Calculated properties

crystal & symmetry & theory & real part of the relative permittivity at 633 nm & imaginary part of the dielectric function at 633 nm \\
\hline
Zr$_{3}$Rh$_{5}$ & #63 & r2SCAN & 4.4 & 25 \\